With r2SCAN+rVV10 on rescaled r2SCAN geometries, we obtain for interstitial fluorine in Re [P6_3/mmc, #194] (under 1 bar of F2, if no compound forms) (remark: not checked against measurements) a log₁₀ solubility of F (F/host atomic ratio) at 100 °C of -28.6, a log₁₀ solubility of F (F/host atomic ratio) at 400 °C of -17.8 and a log₁₀ solubility of F (F/host atomic ratio) at 800 °C of -12.8. With PBEsol on rescaled r2SCAN geometries, we obtain for interstitial F in HfC [Fm-3m] (F takes a site of C and pushes that atom out, under 1 bar of F2, if no compound forms) (remark: not checked against measurements) a log₁₀ solubility of F (F/host atomic ratio) at 100 °C of -7.5, a log₁₀ solubility of F (F/host atomic ratio) at 400 °C of -5.5 and a log₁₀ solubility of F (F/host atomic ratio) at 800 °C of -4.5. Calculations on interstitial fluorine in NbN [P-6m2, #187] (under 1 bar of F2, if no compound forms) with RPBE on rescaled r2SCAN geometries (remark: not checked against measurements) yield a log₁₀ solubility of F (F/host atomic ratio) at 100 °C of -21.4, a log₁₀ solubility of F (F/host atomic ratio) at 400 °C of -14.1 and a log₁₀ solubility of F (F/host atomic ratio) at 800 °C of -10.8. With RPBE on rescaled r2SCAN geometries, we obtain for interstitial fluorine in ZrB2 [P6/mmm, #191] (under 1 bar each of HF and H2, if no compound forms) (remark: not checked against measurements) a log₁₀ solubility of F (F/host atomic ratio) at 100 °C of -85.1, a log₁₀ solubility of F (F/host atomic ratio) at 400 °C of -49.5 and a log₁₀ solubility of F (F/host atomic ratio) at 800 °C of -32.9. With r2SCAN+rVV10 on rescaled r2SCAN geometries, we obtain for interstitial F in PtAl2 [Fm-3m] (under 1 bar each of HF and H2, if no compound forms) (remark: not checked against measurements; the lowest interstitial has a host atom off its site, which may take a high barrier to reach; in the undisturbed crystal it would dissolve less, bind to vacancies more strongly and perhaps move faster) a log₁₀ solubility of F (F/host atomic ratio) at 100 °C of -7.5, a log₁₀ solubility of F (F/host atomic ratio) at 400 °C of -5.7 and a log₁₀ solubility of F (F/host atomic ratio) at 800 °C of -4.7. With RPBE on rescaled r2SCAN geometries, we obtain for interstitial F in CoSi2 [Fm-3m] (under 1 bar of F2, if no compound forms) (remark: not checked against measurements; beyond the dilute limit, so only a formal value) a log₁₀ solubility of F (F/host atomic ratio) at 100 °C of 0.4, a log₁₀ solubility of F (F/host atomic ratio) at 400 °C of -1.1 and a log₁₀ solubility of F (F/host atomic ratio) at 800 °C of -1.7. With r2SCAN on rescaled RPBE geometries, we obtain for F trapped at a vacancy in Co [P63/mmc] (ferromagnetic, vacancies in equilibrium, under 1 bar of F2, if no compound forms) (remark: not checked against measurements; this functional tends to overestimate metals' moments) a log₁₀ solubility of F (F/host atomic ratio) at 100 °C of -3.8, a log₁₀ solubility of F (F/host atomic ratio) at 400 °C of -3.5 and a log₁₀ solubility of F (F/host atomic ratio) at 800 °C of -3.3. Calculations on interstitial fluorine in Au [Fm-3m, #225] (under 1 bar of F2, if no compound forms) with r2SCAN meta-GGA (remark: not checked against measurements) yield a log₁₀ solubility of F (F/host atomic ratio) at 400 °C of -2.4 and a log₁₀ solubility of F (F/host atomic ratio) at 800 °C of -2.8.